Calculated properties

We ran PBEsol on HSE06 geometries on Ru on C's site in C (Fd-3m) (charge -1, spin 1/2, about C3v symmetry, nucleus: C with 4 C at 1.52 to 1.55 Å, 3.8 Å from the atom with the most spin, mean of 3 alike) and found that its isotropic ¹³C hyperfine coupling constant is 48.5 MHz, its anisotropic ¹³C HFC A$_{aniso}$ (A∥ = A$_{iso}$ + 2A_aniso) is 2.00 MHz and its N↑ − N↓ in the atom's Voronoi cell is 0.025 electrons.
When Mg on Si's site next to interstitial O in 4H-SiC (P63mc) (4H polytype, charge +1, spin 1/2, on the quasi-cubic site of Si, about C1 symmetry, nucleus: C with 3 Si at 1.82 to 1.83 Å and 1 Mg at 2.02 Å, 3.52 Å from the atom with the most spin) is calculated with r²SCAN on HSE06 geometries (remark: in a test radical the isotropic part was over 25% off the all-electron value), the isotropic ¹³C hyperfine coupling constant is 16.7 MHz and the anisotropic ¹³C HFC A$_{aniso}$ (A∥ = A$_{iso}$ + 2A_aniso) is 12.7 MHz.